optB86b-vdW run on PbHgTe2 [R3m], sheet, 3 layers (remark: doubtful) finished: ionization potential (IP) = 5.07 eV
DFT (PBEsol) run on Pd2As [P-62m] finished: formation energy per atom = -0.38 eV atom⁻¹
PW91 run on stage-1 LiC6, neutral V_{Li} defect, -3% biaxial (0001) strain, 42-atom supercell, C-rich conditions (remark: doubtful: it includes the strain energy of another functional's geometry) finished: formation energy E_f = -0.70 eV
r2SCAN meta-GGA run on chalcopyrite CuBS2, Be_{B} defect, 1/8 substitution finished: length of lattice vector a = 5.008 Å, c-axis lattice parameter = 9.121 Å, avg. dopant–NN distance (4 neighbors) = 2.077 Å, relative variation of the volume per atom = 1.740 %
DFT-LDA run on GeSi5 [C2/m], As substituting for Si (site 2 of 5), 1 in 30 (remark: doubtful: it includes the strain energy of another functional's geometry) finished: energy of substitution = 0.28 eV
MACE-MPA-0+D3(BJ) (machine-learned potential) run on low cristobalite (SiO2), (001) slab, 15.8 Å thick layer finished: surface energy per unit area = 2.08 J/m^2; vs lab value: SiO2 (amorphous): mean surface energy 0.259 J/m² (296 K, surface in air, HF solution calorimetry)
PET-MAD-S 1.6+D3(BJ) (machine-learned potential) run on Ga7AlP2As6 [#146], neutral V_{As} defect (next to 1 Al and 3 Ga), 32-atom supercell, referenced to the pure elements finished: formation energy E_f = 2.64 eV
MACE-MPA-0 (machine-learned potential) run on Sn3SiGe4 [P-43m] finished: volume per atom = 26.8 Å³/atom
PW91 run on Mg2SnSe3 [#71], Bi_{Sn} defect, 1/5 substitution (remark: doubtful) finished: total spin moment m_s of the cell = 0.000 Bohr magnetons, maximum local spin moment = 0.000 Bohr magnetons
mBJ run on Zn3S2Se [#119], neutral S_{i} defect, -1.5% biaxial strain in the (001) plane, 30-atom supercell finished: calculated largest energy gap near the Fermi level = 3.361 eV, calculated gap between the highest occupied and lowest unoccupied levels = 3.361 eV
DFT (PBE) run on Sn2Si3C4Ge [P3m1], (11-20) surface, 6.9 Å film finished: mean NN distance = 1.985 Å, z_max − z_min of the slab's atomic positions = 6.764 Å, shortest nearest-neighbor distance = 1.778 Å
r2SCAN+D3(BJ) run on 2H-WSSe [P63mc], sheet, 1 layer (remark: doubtful) finished: ionization potential (IP) = 5.27 eV
DFT (PBE) run on SiCO4, (010)-oriented film, thickness ≈ 8 Å, indices referred to the ordered cell, Te substituted for the outermost O finished: electron affinity χ = 3.71 eV
AM05 run on Na2BiSbO6 [#146] (remark: doubtful: it includes the strain energy of another functional's geometry) finished: formation energy per atom = -1.35 eV atom⁻¹
PBE+D3(BJ) run on Cu2Bi2Al2S3Cl8 [P63/m], Pb substituting for Bi, 1 in 4 (remark: doubtful) finished: total spin moment m_s of the cell = 0.156 Bohr magnetons, maximum local spin moment = 0.042 Bohr magnetons
DFT (PBEsol) run on TiSn3S8 [R-3m] finished: length of lattice vector a = 7.314 Å, c-axis lattice parameter = 17.23 Å